{"compound": "monoclinic B2CoNi2", "space_group": "C2/m", "method": "r2SCAN", "max. atomic moment [Bohr magnetons]": 0.64, "saturation magnetization [T]": 0.00, "unsigned degree of spin polarisation at E_F [%]": 0.00, "min(E_non-FM) − E_FM [meV per magnetic atom]": -9}
{"compound": "tetragonal CoCuFeN4NiSr2", "space_group": "I4/mmm", "method": "r2SCAN", "max. atomic moment [Bohr magnetons]": 2.99, "saturation magnetization [T]": 0.00, "unsigned degree of spin polarisation at E_F [%]": 0.00, "min(E_non-FM) − E_FM [meV per magnetic atom]": -12}
{"compound": "K2ReCl2F4", "space_group": "P42/mnm", "method": "r2SCAN", "remark": "the magnetic order is undecided", "max. atomic moment [Bohr magnetons]": 1.44, "saturation magnetization [T]": 0.00, "min(E_non-FM) − E_FM [meV per magnetic atom]": 0.0}
{"compound": "monoclinic HfMoSe6Ta", "space_group": "C2", "method": "r2SCAN+rVV10", "max. atomic moment [Bohr magnetons]": 0.31, "saturation magnetization [T]": 0.00}
{"compound": "orthorhombic As4Fe3Zn3", "space_group": "Pmc21", "method": "r2SCAN+rVV10", "max. atomic moment [Bohr magnetons]": 2.92, "saturation magnetization [T]": 0.00, "unsigned degree of spin polarisation at E_F [%]": 0.00}
{"compound": "orthorhombic B2Ni2Tc", "space_group": "Pnnm", "method": "r2SCAN", "remark": "the magnetic order is undecided", "max. atomic moment [Bohr magnetons]": 0.11, "saturation magnetization [T]": 0.06, "unsigned degree of spin polarisation at E_F [%]": 13, "min(E_non-FM) − E_FM [meV per magnetic atom]": 0.0}
{"compound": "monoclinic Fe2PdSb6", "space_group": "P21/c", "method": "r2SCAN", "max. atomic moment [Bohr magnetons]": 1.64, "saturation magnetization [T]": 0.00, "unsigned degree of spin polarisation at E_F [%]": 0.00, "min(E_non-FM) − E_FM [meV per magnetic atom]": -53}
{"compound": "NbMoMn3P5", "space_group": "C2221", "method": "r2SCAN+rVV10", "max. atomic moment [Bohr magnetons]": 3.31, "saturation magnetization [T]": 0.00, "unsigned degree of spin polarisation at E_F [%]": 0.00, "min(E_non-FM) − E_FM [meV per magnetic atom]": -16}
{"compound": "orthorhombic CoFPZn", "space_group": "Cmc21", "method": "r2SCAN+rVV10", "remark": "the magnetic order is undecided", "max. atomic moment [Bohr magnetons]": 0.22, "saturation magnetization [T]": 0.04, "unsigned degree of spin polarisation at E_F [%]": 10, "min(E_non-FM) − E_FM [meV per magnetic atom]": 1}
{"compound": "cubic CrGe (chromium monogermanide)", "space_group": "P213", "method": "r2SCAN", "max. atomic moment [Bohr magnetons]": 2.66, "saturation magnetization [T]": 0.00, "unsigned degree of spin polarisation at E_F [%]": 0.00, "min(E_non-FM) − E_FM [meV per magnetic atom]": -82}
{"compound": "SrMn3HfN5", "space_group": "P4/nmm", "method": "r2SCAN", "max. atomic moment [Bohr magnetons]": 2.82, "saturation magnetization [T]": 0.24, "unsigned degree of spin polarisation at E_F [%]": 99, "min(E_non-FM) − E_FM [meV per magnetic atom]": -120}
{"compound": "orthorhombic BCoMn", "space_group": "Fmmm", "method": "r2SCAN", "max. atomic moment [Bohr magnetons]": 2.86, "saturation magnetization [T]": 0.80, "unsigned degree of spin polarisation at E_F [%]": 52, "min(E_non-FM) − E_FM [meV per magnetic atom]": -25}
{"compound": "monoclinic Co3N5W", "space_group": "Cm", "method": "r2SCAN", "max. atomic moment [Bohr magnetons]": 2.27, "saturation magnetization [T]": 0.00, "unsigned degree of spin polarisation at E_F [%]": 0.00, "min(E_non-FM) − E_FM [meV per magnetic atom]": -33}
{"compound": "orthorhombic Mn2O6SiSn", "space_group": "Pnma", "method": "r2SCAN+U+rVV10", "max. atomic moment [Bohr magnetons]": 4.06, "saturation magnetization [T]": 0.00, "min(E_non-FM) − E_FM [meV per magnetic atom]": -33}
{"compound": "rhombohedral InNiO3", "space_group": "R3", "method": "r2SCAN+U", "max. atomic moment [Bohr magnetons]": 1.66, "saturation magnetization [T]": 0.21, "min(E_non-FM) − E_FM [meV per magnetic atom]": 3}
{"compound": "Ti2TaVN6", "space_group": "P4mm", "method": "r2SCAN", "remark": "the magnetic order is undecided", "max. atomic moment [Bohr magnetons]": 0.15, "saturation magnetization [T]": 0.03, "unsigned degree of spin polarisation at E_F [%]": 53, "min(E_non-FM) − E_FM [meV per magnetic atom]": 2}
{"compound": "orthorhombic MnO6SnV", "space_group": "Pbcn", "method": "r2SCAN+U+rVV10", "remark": "the magnetic order is undecided", "max. atomic moment [Bohr magnetons]": 3.95, "saturation magnetization [T]": 0.49, "unsigned degree of spin polarisation at E_F [%]": 100, "min(E_non-FM) − E_FM [meV per magnetic atom]": 1}
{"compound": "tetragonal Al4BeFe2Rh3", "space_group": "P4/mmm", "method": "r2SCAN", "max. atomic moment [Bohr magnetons]": 2.12, "saturation magnetization [T]": 0.00, "unsigned degree of spin polarisation at E_F [%]": 0.00, "min(E_non-FM) − E_FM [meV per magnetic atom]": -10}
{"compound": "orthorhombic IrO5Sr2", "space_group": "Pna21", "method": "r2SCAN", "max. atomic moment [Bohr magnetons]": 1.04, "saturation magnetization [T]": 0.00, "min(E_non-FM) − E_FM [meV per magnetic atom]": -34}
{"compound": "orthorhombic MnO2Sr", "space_group": "Pca21", "method": "r2SCAN", "max. atomic moment [Bohr magnetons]": 3.78, "saturation magnetization [T]": 0.00, "min(E_non-FM) − E_FM [meV per magnetic atom]": -140.3}
{"compound": "tetragonal Al5Be20CoFe4", "space_group": "I-4", "method": "PBEsol", "remark": "the magnetic order is undecided", "max. atomic moment [Bohr magnetons]": 0.56, "saturation magnetization [T]": 0.11, "unsigned degree of spin polarisation at E_F [%]": 47, "min(E_non-FM) − E_FM [meV per magnetic atom]": 2}
{"compound": "orthorhombic NiO6Sb3", "space_group": "Cmmm", "method": "r2SCAN+U+rVV10", "max. atomic moment [Bohr magnetons]": 1.66, "saturation magnetization [T]": 0.00, "unsigned degree of spin polarisation at E_F [%]": 0.00, "min(E_non-FM) − E_FM [meV per magnetic atom]": -5}
{"compound": "orthorhombic BrHNiS", "space_group": "Pmn21", "method": "r2SCAN+rVV10", "max. atomic moment [Bohr magnetons]": 1.41, "saturation magnetization [T]": 0.00, "min(E_non-FM) − E_FM [meV per magnetic atom]": -114}
{"compound": "Cu2NiWS6", "space_group": "P2/c", "method": "r2SCAN+rVV10", "max. atomic moment [Bohr magnetons]": 1.07, "saturation magnetization [T]": 0.00, "unsigned degree of spin polarisation at E_F [%]": 0.00, "min(E_non-FM) − E_FM [meV per magnetic atom]": -27}